Relaxed structures from a DFT study of Rh(acac)3 adsorbed on Rh(211) precovered with 5.6 CO per nm²

They can include metastable forms and reference structures, such as a clean host or a free molecule. Learned potentials proposed many of the starting structures, and made any amorphous part.

A slab (C25H21O16Rh121), relaxed in rev-vdW-DF2 with the first 60 atoms held:
183
Lattice="13.4753 0 0 -2.6951 13.2031 0 0 0 30" pbc="T T F"
Rh 6.738 0 6
Rh -0.27 1.32 6
Rh 6.199 2.641 6
Rh -0.808 3.961 6
Rh 5.66 5.281 6
Rh -1.347 6.601 6
Rh 5.121 7.922 6
Rh -1.887 9.242 6
Rh 4.582 10.562 6
Rh -2.426 11.883 6
Rh 2.156 0.44 6.778
Rh 8.624 1.76 6.778
Rh 1.617 3.081 6.778
Rh 8.085 4.401 6.778
Rh 1.078 5.721 6.778
Rh 7.546 7.042 6.778
Rh 0.539 8.362 6.778
Rh 7.007 9.682 6.778
Rh 0 11.002 6.778
Rh 6.468 12.323 6.778
Rh 11.05 0.88 7.556
Rh 4.043 2.2 7.556
Rh 10.511 3.521 7.556
Rh 3.504 4.841 7.556
Rh 9.972 6.161 7.556
Rh 2.965 7.482 7.556
Rh 9.433 8.802 7.556
Rh 2.426 10.122 7.556
Rh 8.894 11.443 7.556
Rh 1.887 12.763 7.556
Rh 0 0 8.334
Rh 6.468 1.32 8.334
Rh -0.539 2.641 8.334
Rh 5.929 3.961 8.334
Rh -1.078 5.281 8.334
Rh 5.39 6.601 8.334
Rh -1.617 7.922 8.334
Rh 4.851 9.242 8.334
Rh -2.156 10.562 8.334
Rh 4.312 11.883 8.334
Rh 8.894 0.44 9.112
Rh 1.887 1.76 9.112
Rh 8.355 3.081 9.112
Rh 1.347 4.401 9.112
Rh 7.816 5.721 9.112
Rh 0.808 7.042 9.112
Rh 7.277 8.362 9.112
Rh 0.27 9.682 9.112
Rh 6.738 11.002 9.112
Rh -0.269 12.323 9.112
Rh 4.312 0.88 9.89
Rh 10.78 2.2 9.89
Rh 3.773 3.521 9.89
Rh 10.241 4.841 9.89
Rh 3.234 6.161 9.89
Rh 9.702 7.482 9.89
Rh 2.695 8.802 9.89
Rh 9.163 10.122 9.89
Rh 2.156 11.443 9.89
Rh 8.624 12.763 9.89
Rh 13.194 1.315 10.648
Rh 12.652 3.957 10.637
Rh 5.64 5.283 10.646
Rh 5.115 7.922 10.639
Rh 11.58 9.242 10.649
Rh 4.569 10.557 10.645
Rh 6.181 2.632 10.657
Rh 12.106 6.601 10.65
Rh 11.031 11.877 10.652
Rh 4.024 13.2 10.657
Rh 2.142 0.434 11.409
Rh 8.603 1.754 11.409
Rh 1.594 3.07 11.399
Rh 8.062 4.404 11.395
Rh 1.051 5.713 11.391
Rh 7.524 7.042 11.427
Rh 0.517 8.365 11.407
Rh 6.988 9.672 11.427
Rh -0.03 11.001 11.404
Rh 6.456 12.31 11.392
Rh 11.058 0.885 12.201
Rh 10.507 3.515 12.185
Rh 3.51 4.823 12.181
Rh 9.969 6.168 12.197
Rh 2.971 7.489 12.182
Rh 9.415 8.796 12.201
Rh 2.421 10.15 12.187
Rh 8.895 11.443 12.204
Rh 1.902 12.778 12.248
Rh 4.062 2.181 12.266
Rh -0.541 2.658 12.986
Rh 5.915 3.971 12.983
Rh 12.392 5.262 12.973
Rh 5.373 6.586 12.994
Rh 4.835 9.256 13.001
Rh 11.303 10.56 12.972
Rh 4.311 11.861 12.998
Rh 11.818 7.902 13.091
Rh 10.742 13.198 13.072
Rh 6.449 1.307 13.151
Rh 8.899 0.396 13.72
Rh 8.341 3.098 13.732
Rh 1.315 4.409 13.69
Rh 7.768 5.691 13.696
Rh 0.802 6.994 13.737
Rh 6.688 11.01 13.698
Rh -0.283 12.312 13.739
Rh 1.857 1.794 13.76
Rh 0.247 9.676 13.759
Rh 7.168 8.343 13.865
Rh 3.722 3.569 14.505
Rh 10.221 4.832 14.533
Rh 3.181 6.171 14.474
Rh 2.705 8.787 14.477
Rh 2.127 11.382 14.535
Rh 4.287 0.869 14.59
Rh 10.847 2.231 14.572
Rh 9.636 7.489 14.562
Rh 9.163 10.111 14.556
Rh 8.556 12.756 14.595
C 0.978 0.257 14.827
C -0.569 8.045 14.832
C 7.652 1.532 14.871
C 6.6 8.231 15.607
H 6.785 4.104 15.839
C 3.12 7.526 15.939
O 0.683 0.196 15.98
C 11.083 3.703 15.951
C 9.454 6.042 15.96
O -0.768 7.895 15.999
C 9.877 8.897 16.006
C 8.505 11.322 16.022
C 11.066 0.917 16.088
O 7.592 1.443 16.056
H -0.868 10.996 16.212
H 5.361 11.608 16.162
O 5.051 2.095 16.312
C 4.795 3.428 16.354
O 0.915 13.05 16.404
H 5.71 5.373 16.516
C 1.173 11.709 16.468
H 0.441 2.975 16.582
C 5.987 4.311 16.57
C 3.468 3.88 16.666
O 6.284 8.166 16.718
C 2.518 11.257 16.678
H 3.336 4.955 16.836
H 2.647 10.187 16.884
C -0.005 10.876 16.883
O 11.498 3.855 17.036
H 0.953 4.633 16.998
H 0.257 9.814 16.951
O 9.035 5.939 17.053
O 3.205 7.535 17.122
O 10.221 8.963 17.121
O 8.167 11.204 17.14
C 4.987 11.527 17.202
C 3.595 12.062 17.24
O 11.03 0.929 17.258
C 2.43 3.077 17.283
C 1.023 3.579 17.298
H 5.009 10.458 17.461
H 6.394 4.09 17.573
O 3.422 13.167 17.827
Rh 4.384 0.99 17.876
O 2.632 1.977 17.875
H -0.316 11.237 17.879
H 5.65 12.103 17.856
H 0.566 3.422 18.284
O 5.193 2.285 19.16
O 0.987 12.959 19.278
C 5.168 2.108 20.431
C 1.157 13.173 20.534
H 6.955 3.166 20.926
H 5.494 4.163 20.931
C 4.546 1.046 21.107
H 0.912 11.136 21.143
C 5.891 3.176 21.206
H -0.561 12.113 21.235
C 0.525 12.129 21.414
H 4.608 1.059 22.193
H 5.8 3.033 22.288
H 0.714 12.317 22.476

A slab (C25H21O16Rh121), relaxed in rev-vdW-DF2 with the first 60 atoms held:
183
Lattice="13.4753 0 0 -2.6951 13.2031 0 0 0 30" pbc="T T F"
Rh 6.738 0 6
Rh -0.27 1.32 6
Rh 6.199 2.641 6
Rh -0.808 3.961 6
Rh 5.66 5.281 6
Rh -1.347 6.601 6
Rh 5.121 7.922 6
Rh -1.887 9.242 6
Rh 4.582 10.562 6
Rh -2.426 11.883 6
Rh 2.156 0.44 6.778
Rh 8.624 1.76 6.778
Rh 1.617 3.081 6.778
Rh 8.085 4.401 6.778
Rh 1.078 5.721 6.778
Rh 7.546 7.042 6.778
Rh 0.539 8.362 6.778
Rh 7.007 9.682 6.778
Rh 0 11.002 6.778
Rh 6.468 12.323 6.778
Rh 11.05 0.88 7.556
Rh 4.043 2.2 7.556
Rh 10.511 3.521 7.556
Rh 3.504 4.841 7.556
Rh 9.972 6.161 7.556
Rh 2.965 7.482 7.556
Rh 9.433 8.802 7.556
Rh 2.426 10.122 7.556
Rh 8.894 11.443 7.556
Rh 1.887 12.763 7.556
Rh 0 0 8.334
Rh 6.468 1.32 8.334
Rh -0.539 2.641 8.334
Rh 5.929 3.961 8.334
Rh -1.078 5.281 8.334
Rh 5.39 6.601 8.334
Rh -1.617 7.922 8.334
Rh 4.851 9.242 8.334
Rh -2.156 10.562 8.334
Rh 4.312 11.883 8.334
Rh 8.894 0.44 9.112
Rh 1.887 1.76 9.112
Rh 8.355 3.081 9.112
Rh 1.347 4.401 9.112
Rh 7.816 5.721 9.112
Rh 0.808 7.042 9.112
Rh 7.277 8.362 9.112
Rh 0.27 9.682 9.112
Rh 6.738 11.002 9.112
Rh -0.269 12.323 9.112
Rh 4.312 0.88 9.89
Rh 10.78 2.2 9.89
Rh 3.773 3.521 9.89
Rh 10.241 4.841 9.89
Rh 3.234 6.161 9.89
Rh 9.702 7.482 9.89
Rh 2.695 8.802 9.89
Rh 9.163 10.122 9.89
Rh 2.156 11.443 9.89
Rh 8.624 12.763 9.89
Rh 13.191 1.319 10.648
Rh 12.651 3.963 10.642
Rh 5.639 5.278 10.64
Rh 5.118 7.921 10.646
Rh 11.585 9.239 10.645
Rh 4.564 10.56 10.638
Rh 6.18 2.633 10.656
Rh 12.107 6.603 10.652
Rh 11.03 11.875 10.651
Rh 4.024 13.2 10.655
Rh 2.142 0.437 11.4
Rh 8.598 1.754 11.409
Rh 1.59 3.073 11.395
Rh 8.061 4.402 11.392
Rh 1.052 5.729 11.412
Rh 7.528 7.037 11.41
Rh 0.515 8.355 11.413
Rh 6.989 9.678 11.411
Rh -0.024 11.007 11.391
Rh 6.451 12.311 11.385
Rh 11.052 0.882 12.198
Rh 10.503 3.51 12.183
Rh 3.501 4.829 12.173
Rh 9.966 6.163 12.196
Rh 2.951 7.48 12.193
Rh 9.455 8.803 12.183
Rh 2.422 10.14 12.18
Rh 8.897 11.445 12.204
Rh 1.905 12.783 12.245
Rh 4.062 2.178 12.258
Rh 12.929 2.658 12.988
Rh 5.914 3.98 12.978
Rh 12.382 5.263 12.977
Rh 11.318 10.55 12.977
Rh 4.323 11.852 12.989
Rh 5.358 6.596 13.104
Rh 4.825 9.242 13.107
Rh 10.739 13.198 13.068
Rh 6.443 1.302 13.152
Rh 11.818 7.914 13.156
Rh 8.894 0.395 13.72
Rh 8.329 3.086 13.735
Rh 1.299 4.375 13.681
Rh 7.768 5.675 13.708
Rh 7.247 8.361 13.734
Rh 0.241 9.725 13.68
Rh 6.699 11.025 13.7
Rh -0.293 12.325 13.724
Rh 1.851 1.785 13.753
Rh 0.733 7.012 13.882
Rh 3.725 3.559 14.498
Rh 10.195 4.818 14.52
Rh 3.128 6.1 14.464
Rh 2.596 8.817 14.477
Rh 2.131 11.384 14.517
Rh 4.28 0.861 14.588
Rh 10.85 2.231 14.58
Rh 9.569 7.483 14.559
Rh 9.129 10.101 14.563
Rh 8.557 12.762 14.584
C 5.497 7.997 14.68
C 0.976 0.254 14.827
C 7.64 1.52 14.875
C -0.877 7.465 14.954
C 1.93 7.255 15.63
O 5.208 7.947 15.846
H 6.768 4.019 15.863
C 9.261 5.984 15.892
O 0.681 0.181 15.978
C 11.043 3.715 15.962
C 8.435 11.326 16.003
C 11.177 0.932 16.085
O 7.57 1.416 16.059
O -1.156 7.472 16.1
C 9.673 8.852 16.054
H -0.901 10.93 16.108
H 5.357 11.738 16.201
O 5.007 2.031 16.314
H 0.536 3.36 16.278
C 4.765 3.371 16.353
C 1.134 11.636 16.43
O 0.856 12.971 16.392
H 5.709 5.305 16.525
C 5.966 4.238 16.584
C 3.441 3.838 16.655
C 2.48 11.196 16.659
H 3.325 4.915 16.836
O 1.754 7.227 16.813
H 0.234 9.693 16.751
H 2.621 10.121 16.841
C -0.039 10.757 16.77
O 8.79 5.854 16.962
O 11.433 3.88 17.055
O 8.066 11.23 17.114
O 9.923 8.884 17.196
C 4.941 11.492 17.198
C 3.541 12.005 17.243
O 11.24 0.94 17.254
C 2.384 3.042 17.258
C 0.989 3.575 17.264
H 4.978 10.397 17.291
H 0.972 4.667 17.393
H 6.359 4.012 17.59
O 2.566 1.93 17.832
H -0.361 11.022 17.794
O 3.35 13.103 17.839
Rh 4.308 0.923 17.863
H 0.382 3.076 18.027
H 5.567 11.979 17.953
O 5.091 2.218 19.165
O 0.873 12.891 19.241
C 5.007 2.051 20.435
C 0.986 13.119 20.501
H 5.325 4.109 20.931
H 6.777 3.102 21.005
C 4.351 0.998 21.092
H 0.69 11.087 21.106
C 5.701 3.121 21.233
H -0.767 12.089 21.153
C 0.312 12.087 21.364
H 4.362 1.024 22.18
H 5.558 2.989 22.311
H 0.473 12.274 22.431

A slab (C25H21O16Rh121), relaxed in rev-vdW-DF2 with the first 60 atoms held:
183
Lattice="13.4753 0 0 -2.6951 13.2031 0 0 0 30" pbc="T T F"
Rh 6.738 0 6
Rh -0.27 1.32 6
Rh 6.199 2.641 6
Rh -0.808 3.961 6
Rh 5.66 5.281 6
Rh -1.347 6.601 6
Rh 5.121 7.922 6
Rh -1.887 9.242 6
Rh 4.582 10.562 6
Rh -2.426 11.883 6
Rh 2.156 0.44 6.778
Rh 8.624 1.76 6.778
Rh 1.617 3.081 6.778
Rh 8.085 4.401 6.778
Rh 1.078 5.721 6.778
Rh 7.546 7.042 6.778
Rh 0.539 8.362 6.778
Rh 7.007 9.682 6.778
Rh 0 11.002 6.778
Rh 6.468 12.323 6.778
Rh 11.05 0.88 7.556
Rh 4.043 2.2 7.556
Rh 10.511 3.521 7.556
Rh 3.504 4.841 7.556
Rh 9.972 6.161 7.556
Rh 2.965 7.482 7.556
Rh 9.433 8.802 7.556
Rh 2.426 10.122 7.556
Rh 8.894 11.443 7.556
Rh 1.887 12.763 7.556
Rh 0 0 8.334
Rh 6.468 1.32 8.334
Rh -0.539 2.641 8.334
Rh 5.929 3.961 8.334
Rh -1.078 5.281 8.334
Rh 5.39 6.601 8.334
Rh -1.617 7.922 8.334
Rh 4.851 9.242 8.334
Rh -2.156 10.562 8.334
Rh 4.312 11.883 8.334
Rh 8.894 0.44 9.112
Rh 1.887 1.76 9.112
Rh 8.355 3.081 9.112
Rh 1.347 4.401 9.112
Rh 7.816 5.721 9.112
Rh 0.808 7.042 9.112
Rh 7.277 8.362 9.112
Rh 0.27 9.682 9.112
Rh 6.738 11.002 9.112
Rh -0.269 12.323 9.112
Rh 4.312 0.88 9.89
Rh 10.78 2.2 9.89
Rh 3.773 3.521 9.89
Rh 10.241 4.841 9.89
Rh 3.234 6.161 9.89
Rh 9.702 7.482 9.89
Rh 2.695 8.802 9.89
Rh 9.163 10.122 9.89
Rh 2.156 11.443 9.89
Rh 8.624 12.763 9.89
Rh 13.183 1.317 10.649
Rh 12.645 3.957 10.647
Rh 12.109 6.598 10.645
Rh 5.102 7.917 10.65
Rh 11.567 9.239 10.649
Rh 4.564 10.559 10.641
Rh 11.027 11.879 10.648
Rh 4.022 13.201 10.646
Rh 6.178 2.639 10.655
Rh 5.64 5.278 10.653
Rh 2.136 0.438 11.409
Rh 8.603 1.756 11.412
Rh 1.595 3.071 11.409
Rh 8.066 4.399 11.412
Rh 1.057 5.719 11.414
Rh 7.529 7.038 11.41
Rh 0.522 8.358 11.415
Rh 6.988 9.675 11.41
Rh -0.023 11 11.406
Rh 6.443 12.321 11.412
Rh 11.053 0.879 12.203
Rh 4.049 2.203 12.203
Rh 10.51 3.524 12.2
Rh 3.502 4.837 12.191
Rh 9.978 6.163 12.195
Rh 2.978 7.481 12.203
Rh 9.435 8.806 12.209
Rh 2.43 10.126 12.184
Rh 8.889 11.442 12.185
Rh 1.889 12.767 12.2
Rh 13.471 0.004 13.001
Rh 6.461 1.331 13.009
Rh 12.931 2.637 13.005
Rh 5.936 3.967 13.019
Rh -1.075 5.277 12.997
Rh 5.394 6.6 13.01
Rh -1.612 7.931 12.999
Rh 4.857 9.241 13
Rh -2.149 10.567 13.011
Rh 4.317 11.883 12.995
Rh 8.839 0.436 13.706
Rh 1.836 1.744 13.707
Rh 8.317 3.085 13.697
Rh 1.3 4.376 13.682
Rh 7.806 5.721 13.704
Rh 0.753 7.033 13.733
Rh 7.235 8.352 13.706
Rh 0.242 9.703 13.692
Rh 6.709 10.989 13.693
Rh -0.31 12.312 13.691
Rh 4.265 0.846 14.546
Rh 10.723 2.21 14.545
Rh 3.192 6.106 14.531
Rh 9.701 7.482 14.548
Rh 2.658 8.83 14.503
Rh 8.588 12.739 14.533
Rh 3.71 3.517 14.56
Rh 10.288 4.852 14.576
Rh 9.161 10.136 14.567
Rh 2.196 11.456 14.559
C 1.962 7.274 15.665
C 3.399 10.254 15.702
C 10.86 6.374 15.786
C 10.514 0.756 15.944
C 3.444 2.065 15.94
C 9.574 11.634 15.889
C 11.052 3.574 15.98
C 3.754 4.906 16.041
C 9.467 8.819 16.047
C 2.378 12.903 15.987
H 5.965 7.569 16.111
O 4.215 10.414 16.526
O 11.557 6.564 16.707
O 1.332 7.155 16.657
H 0.352 10.684 16.75
O 10.132 11.782 16.909
O 10.114 0.66 17.044
O 3 1.959 17.023
H -0.544 9.174 17.044
O 11.482 3.62 17.067
O 2.763 13.002 17.088
O 3.97 4.939 17.192
C 6.27 7.347 17.154
O 9.465 8.804 17.223
H 6.036 6.29 17.335
H 7.346 7.52 17.252
C -0.216 10.122 17.508
H -1.104 10.691 17.805
C 5.482 8.218 18.09
O 4.243 7.886 18.212
O 1.883 9.502 18.368
H 7.141 9.502 18.445
H 0.726 5.09 18.664
C 6.093 9.327 18.688
C 0.673 9.787 18.672
H 5.827 12.361 18.857
H 2.031 3.896 18.983
C 1.45 4.729 19.404
C 5.426 10.345 19.402
O 1.97 7.02 19.483
H 7.218 11.541 19.6
C 6.128 11.651 19.645
Rh 3.127 8.623 19.687
C 2.364 5.85 19.818
O 4.219 10.296 19.822
C 0.132 9.807 19.974
H -0.912 10.104 20.06
H 0.903 4.346 20.28
C 3.538 5.559 20.544
H 5.823 12.073 20.611
H 3.733 4.505 20.739
O 4.421 7.756 20.932
C 4.45 6.477 21.079
C 0.826 9.573 21.164
O 2.051 9.191 21.269
H 6.548 6.28 21.431
C 5.603 5.992 21.916
H 5.583 4.906 22.054
H -0.911 10.058 22.368
C 0.144 9.789 22.489
H 5.579 6.488 22.897
H 0.66 10.592 23.036
H 0.226 8.877 23.097

A slab (C25H21O16Rh121), relaxed in rev-vdW-DF2 with the first 60 atoms held:
183
Lattice="13.4753 0 0 -2.6951 13.2031 0 0 0 30" pbc="T T F"
Rh 6.738 0 6
Rh -0.27 1.32 6
Rh 6.199 2.641 6
Rh -0.808 3.961 6
Rh 5.66 5.281 6
Rh -1.347 6.601 6
Rh 5.121 7.922 6
Rh -1.887 9.242 6
Rh 4.582 10.562 6
Rh -2.426 11.883 6
Rh 2.156 0.44 6.778
Rh 8.624 1.76 6.778
Rh 1.617 3.081 6.778
Rh 8.085 4.401 6.778
Rh 1.078 5.721 6.778
Rh 7.546 7.042 6.778
Rh 0.539 8.362 6.778
Rh 7.007 9.682 6.778
Rh 0 11.002 6.778
Rh 6.468 12.323 6.778
Rh 11.05 0.88 7.556
Rh 4.043 2.2 7.556
Rh 10.511 3.521 7.556
Rh 3.504 4.841 7.556
Rh 9.972 6.161 7.556
Rh 2.965 7.482 7.556
Rh 9.433 8.802 7.556
Rh 2.426 10.122 7.556
Rh 8.894 11.443 7.556
Rh 1.887 12.763 7.556
Rh 0 0 8.334
Rh 6.468 1.32 8.334
Rh -0.539 2.641 8.334
Rh 5.929 3.961 8.334
Rh -1.078 5.281 8.334
Rh 5.39 6.601 8.334
Rh -1.617 7.922 8.334
Rh 4.851 9.242 8.334
Rh -2.156 10.562 8.334
Rh 4.312 11.883 8.334
Rh 8.894 0.44 9.112
Rh 1.887 1.76 9.112
Rh 8.355 3.081 9.112
Rh 1.347 4.401 9.112
Rh 7.816 5.721 9.112
Rh 0.808 7.042 9.112
Rh 7.277 8.362 9.112
Rh 0.27 9.682 9.112
Rh 6.738 11.002 9.112
Rh -0.269 12.323 9.112
Rh 4.312 0.88 9.89
Rh 10.78 2.2 9.89
Rh 3.773 3.521 9.89
Rh 10.241 4.841 9.89
Rh 3.234 6.161 9.89
Rh 9.702 7.482 9.89
Rh 2.695 8.802 9.89
Rh 9.163 10.122 9.89
Rh 2.156 11.443 9.89
Rh 8.624 12.763 9.89
Rh 6.184 2.641 10.634
Rh 5.645 5.287 10.644
Rh 12.116 6.597 10.637
Rh 11.565 9.239 10.649
Rh 4.03 13.197 10.649
Rh 13.189 1.315 10.651
Rh 12.647 3.956 10.65
Rh 5.106 7.917 10.653
Rh 4.567 10.56 10.654
Rh 11.027 11.874 10.654
Rh 2.124 0.433 11.398
Rh 8.607 1.759 11.4
Rh 1.598 3.077 11.405
Rh 8.062 4.393 11.419
Rh 1.058 5.708 11.399
Rh 7.534 7.035 11.445
Rh 0.519 8.352 11.393
Rh 6.989 9.677 11.413
Rh -0.038 11.003 11.413
Rh 6.449 12.316 11.418
Rh 11.049 0.878 12.204
Rh 4.044 2.209 12.199
Rh 10.517 3.519 12.204
Rh 3.509 4.84 12.238
Rh 9.957 6.146 12.187
Rh 2.976 7.468 12.194
Rh 9.431 8.804 12.186
Rh 2.429 10.124 12.198
Rh 8.889 11.454 12.201
Rh 1.885 12.794 12.205
Rh 6.457 1.34 12.973
Rh 5.92 3.956 12.98
Rh 12.389 5.292 12.984
Rh 5.369 6.601 13.019
Rh -1.596 7.908 12.984
Rh 4.852 9.213 12.993
Rh -2.689 13.185 12.997
Rh 12.912 2.635 13.072
Rh -2.131 10.546 13.143
Rh 4.254 11.89 13.088
Rh 8.318 3.048 13.695
Rh 0.801 7.033 13.687
Rh 0.265 9.652 13.69
Rh -0.269 12.341 13.702
Rh 8.846 0.454 13.752
Rh 1.905 1.726 13.759
Rh 1.355 4.42 13.757
Rh 7.723 5.677 13.848
Rh 7.221 8.359 13.764
Rh 6.686 10.985 13.754
Rh 4.33 0.897 14.536
Rh 3.828 3.535 14.464
Rh 3.18 6.173 14.524
Rh 9.701 7.443 14.488
Rh 2.648 8.823 14.492
Rh 2.054 11.407 14.496
Rh 10.715 2.18 14.582
Rh 10.251 4.855 14.569
Rh 9.117 10.124 14.571
Rh 8.626 12.791 14.59
C 0.516 2.819 14.818
C 5.313 12.066 14.84
C 11.106 10.201 15.085
H 7.051 2.513 15.629
C 7.23 5.407 15.598
C 8.368 8.498 15.645
O 0.213 2.73 15.966
C 10.113 3.476 16.021
C 10.441 6.322 15.971
C 2.463 10.148 15.976
O 5.051 12.008 16.005
C 11.374 0.943 16.067
H 0.259 7.015 16.132
O -1.763 10.13 16.093
C 8.539 11.402 16.051
C 5.099 1.934 16.341
O 4.539 3.191 16.368
H -0.31 5.319 16.41
H 7.001 0.92 16.455
C 6.59 1.936 16.457
H 5.164 8.061 16.542
H 2.527 7.597 16.64
H -1.317 12.989 16.573
C 4.307 0.796 16.707
O 6.991 5.235 16.714
C 2.857 6.55 16.712
O 7.901 8.34 16.723
C 0.347 6.118 16.771
C 1.759 5.627 16.894
H 2.151 13.061 16.9
O 9.747 3.418 17.136
O 10.767 6.456 17.09
O 11.623 1.012 17.207
O 2.486 10.162 17.16
O 8.269 11.322 17.187
H -0.014 11.94 17.175
O 1.878 4.426 17.272
C 3.013 0.862 17.375
H 6.862 2.449 17.393
C -0.571 12.863 17.379
C 4.095 6.443 17.462
C 4.967 7.656 17.547
H 0.003 6.396 17.783
O 2.591 1.871 18.008
H 5.913 7.423 18.043
Rh 3.533 3.656 18.09
O 4.469 5.43 18.123
H 4.435 8.446 18.104
H -1.124 12.794 18.325
O 5.114 2.839 19
O 2.572 4.106 19.78
H 6.599 1.115 20.291
C 5.212 2.745 20.277
H 7.346 2.715 20.375
C 6.498 2.115 20.738
C 3.031 3.793 20.938
C 4.256 3.167 21.212
H 6.55 2.033 21.829
H 1.191 3.548 21.993
H 1.802 5.208 21.973
C 2.105 4.157 22.068
H 4.491 2.994 22.26
H 2.569 3.992 23.047
